Computed values

crystal  symmetry  theory  result
BiSn2SbS5  Cm, monoclinic  r2SCAN  calculated density 5.048 g cm⁻³; average distance from each atom to its closest neighbor 2.641 Å; lattice parameter a 12.98 Å; b 5.665 Å; cell parameter along the c axis 9.137 Å; conventional-cell β 134.5 °
Ag6AuCu3  C2, monoclinic  r2SCAN  calculated density 10.94 g cm⁻³; average distance from each atom to its closest neighbor 2.744 Å; lattice parameter a 4.851 Å; b 14.12 Å; cell parameter along the c axis 4.848 Å; conventional-cell β 108.9 °
AuCu2Ni8  C2/m, monoclinic  PBEsol  calculated density 10.73 g cm⁻³; average distance from each atom to its closest neighbor 2.440 Å; lattice parameter a 7.923 Å; b 3.537 Å; cell parameter along the c axis 9.076 Å; conventional-cell β 105.0 °
Mo2O2Br3Cl5  P1, triclinic  r²SCAN+rVV10  calculated density 3.670 g cm⁻³; average distance from each atom to its closest neighbor 2.138 Å; lattice parameter a 6.324 Å; b 6.382 Å; cell parameter along the c axis 7.932 Å; average distance from Br to the nearest atom 2.450 Å
Ir4Zr4SiGe3  Pm, monoclinic  r2SCAN  calculated density 11.50 g cm⁻³; average distance from each atom to its closest neighbor 2.587 Å; lattice parameter a 6.599 Å; b 4.019 Å; cell parameter along the c axis 7.512 Å; conventional-cell β 90.11 °
Ge3SnSi4  Cm  r2SCAN  calculated density 4.129 g cm⁻³; average distance from each atom to its closest neighbor 2.401 Å; lattice parameter a 8.003 Å; b 7.994 Å; cell parameter along the c axis 6.912 Å; conventional-cell β 125.3 °
SnPbCd2K4  Amm2, orthorhombic  PBEsol  calculated density 3.974 g cm⁻³; average distance from each atom to its closest neighbor 3.247 Å; lattice parameter a 6.386 Å; b 10.86 Å; cell parameter along the c axis 8.522 Å; average distance between Cd and its 2 nearest neighbours 2.811 Å
Sn4In6Pd5AgCu8  Pm, monoclinic  r2SCAN  calculated density 8.437 g cm⁻³; average distance from each atom to its closest neighbor 2.557 Å; lattice parameter a 7.549 Å; b 4.372 Å; cell parameter along the c axis 14.02 Å; conventional-cell β 100.5 °
Ta5Se4  I4/m, tetragonal  r2SCAN  calculated density 12.12 g cm⁻³; average distance from each atom to its closest neighbor 2.635 Å; lattice parameter a 9.937 Å; cell parameter along the c axis 3.387 Å; average distance between Ta and its 7 nearest neighbours 2.750 Å
C2SiGe5  Pm, monoclinic  r2SCAN  calculated density 5.187 g cm⁻³; average distance from each atom to its closest neighbor 1.995 Å; lattice parameter a 5.144 Å; b 3.583 Å; cell parameter along the c axis 7.213 Å; conventional-cell β 90.14 °
Ca2SiTeSe3  Amm2, orthorhombic  PBEsol  calculated density 4.071 g cm⁻³; average distance from each atom to its closest neighbor 2.658 Å; lattice parameter a 3.868 Å; b 12.00 Å; cell parameter along the c axis 8.311 Å; average distance from Se to the nearest atom 2.535 Å
Ga2Al3NP4  Imm2, orthorhombic  r2SCAN  calculated density 3.288 g cm⁻³; average distance from each atom to its closest neighbor 2.204 Å; lattice parameter a 3.697 Å; b 18.79 Å; cell parameter along the c axis 5.211 Å; average distance from Ga to the nearest atom 2.010 Å
Bi4Ni4Ti3  I-42m, tetragonal  HSE06  calculated density 9.507 g cm⁻³; average distance from each atom to its closest neighbor 2.541 Å; lattice parameter a 5.990 Å; cell parameter along the c axis 11.82 Å; average distance between Ni and its 7 nearest neighbours 2.568 Å
W2S5O  I4/mmm, tetragonal  r2SCAN  calculated density 4.921 g cm⁻³; average distance from each atom to its closest neighbor 2.177 Å; lattice parameter a 6.620 Å; cell parameter along the c axis 8.378 Å; average distance between O and its 2 nearest neighbours 1.921 Å; average distance between S and its 2 nearest neighbours 2.331 Å
ScAlNa2TeSe3  C2/m, monoclinic  HSE06  calculated density 4.220 g cm⁻³; average distance from each atom to its closest neighbor 2.748 Å; lattice parameter a 13.69 Å; b 7.801 Å; cell parameter along the c axis 8.415 Å; conventional-cell β 122.3 °
AlZrHf2N  Cmc21, orthorhombic  r2SCAN  calculated density 9.601 g cm⁻³; average distance from each atom to its closest neighbor 2.367 Å; lattice parameter a 3.332 Å; b 11.45 Å; cell parameter along the c axis 8.871 Å; average distance between Hf and its 2 nearest neighbours 2.247 Å
HfAgScSe4  Imma, orthorhombic  HSE06  calculated density 6.108 g cm⁻³; average distance from each atom to its closest neighbor 2.633 Å; lattice parameter a 7.868 Å; b 7.966 Å; cell parameter along the c axis 11.23 Å; average distance between Ag and its 4 nearest neighbours 2.618 Å
Al2Co16Nb5Ti  Fmmm, orthorhombic  PBEsol  calculated density 8.823 g cm⁻³; average distance from each atom to its closest neighbor 2.496 Å; lattice parameter a 6.992 Å; b 7.296 Å; cell parameter along the c axis 22.27 Å; average distance between Ti and its 12 nearest neighbours 2.524 Å
RhCoRu6Sc8  Cmmm, orthorhombic  r2SCAN  calculated density 7.215 g cm⁻³; average distance from each atom to its closest neighbor 2.750 Å; lattice parameter a 6.370 Å; b 12.75 Å; cell parameter along the c axis 6.391 Å; average distance between Co and its 8 nearest neighbours 2.752 Å
In3MgLa2Sr2  R3m, rhombohedral  r2SCAN  calculated density 5.269 g cm⁻³; average distance from each atom to its closest neighbor 3.416 Å; lattice parameter a 5.675 Å; cell parameter along the c axis 27.86 Å; average distance between La and its 8 nearest neighbours 3.482 Å; average distance between Sr and its 8 nearest neighbours 3.480 Å
Cd2Zn3S3Se2  Immm, orthorhombic  r2SCAN  calculated density 5.913 g cm⁻³; average distance from each atom to its closest neighbor 2.635 Å; lattice parameter a 3.757 Å; b 5.340 Å; cell parameter along the c axis 18.90 Å; average distance between Cd and its 6 nearest neighbours 2.704 Å
Sn8AgCuPd4  C2/m, monoclinic  PBEsol  calculated density 8.719 g cm⁻³; average distance from each atom to its closest neighbor 2.689 Å; lattice parameter a 18.37 Å; b 4.316 Å; cell parameter along the c axis 7.496 Å; conventional-cell β 97.65 °
In6Mg2SrBa  C222, orthorhombic  r2SCAN  calculated density 5.562 g cm⁻³; average distance from each atom to its closest neighbor 3.049 Å; lattice parameter a 6.738 Å; b 12.65 Å; cell parameter along the c axis 6.740 Å; average distance between Sr and its 16 nearest neighbours 3.810 Å
ScBi2YO6  P1, triclinic  r2SCAN  calculated density 7.061 g cm⁻³; average distance from each atom to its closest neighbor 2.149 Å; lattice parameter a 6.710 Å; b 6.728 Å; cell parameter along the c axis 6.788 Å; average distance between Y and its 6 nearest neighbours 2.305 Å
NiCs2Cl5  I4mm, tetragonal  r2SCAN  calculated density 3.136 g cm⁻³; average distance from each atom to its closest neighbor 2.573 Å; lattice parameter a 7.303 Å; cell parameter along the c axis 9.961 Å; average distance between Cs and its 10 nearest neighbours 3.617 Å
ZrHf2SSe3Te2  Cm, monoclinic  r²SCAN+D3(BJ)  calculated density 6.677 g cm⁻³; average distance from each atom to its closest neighbor 2.663 Å; lattice parameter a 14.26 Å; b 3.815 Å; cell parameter along the c axis 9.325 Å; conventional-cell β 107.5 °
Rh4CoSrP2  Immm, orthorhombic  r2SCAN  calculated density 8.513 g cm⁻³; average distance from each atom to its closest neighbor 2.358 Å; lattice parameter a 3.849 Å; b 6.758 Å; cell parameter along the c axis 9.302 Å; average distance from Rh to the nearest atom 2.326 Å
Ni4TeSSe6  Cm  r²SCAN+D3(BJ)  calculated density 6.628 g cm⁻³; average distance from each atom to its closest neighbor 2.354 Å; lattice parameter a 9.955 Å; b 7.108 Å; cell parameter along the c axis 7.895 Å; conventional-cell β 128.8 °
In2Y7Se3  C2/m, monoclinic  r2SCAN  calculated density 5.529 g cm⁻³; average distance from each atom to its closest neighbor 2.927 Å; lattice parameter a 6.665 Å; b 11.54 Å; cell parameter along the c axis 8.792 Å; conventional-cell β 104.6 °
In6CuCo2Ni6  R-3, rhombohedral  r2SCAN  calculated density 8.550 g cm⁻³; average distance from each atom to its closest neighbor 2.506 Å; lattice parameter a 7.158 Å; cell parameter along the c axis 16.05 Å; average distance between Cu and its 6 nearest neighbours 2.548 Å; average distance between Co and its 6 nearest neighbours 2.468 Å
Cs2MgSn  Cmcm  HSE06  calculated density 3.509 g cm⁻³; average distance from each atom to its closest neighbor 3.445 Å; lattice parameter a 12.19 Å; b 9.137 Å; cell parameter along the c axis 6.946 Å; average distance between Sn and its 2 nearest neighbours 2.792 Å
ZnCP2  I-42d, tetragonal  HSE06  calculated density 2.326 g cm⁻³; average distance from each atom to its closest neighbor 1.819 Å; lattice parameter a 11.20 Å; cell parameter along the c axis 6.350 Å; average distance from P to the nearest atom 1.623 Å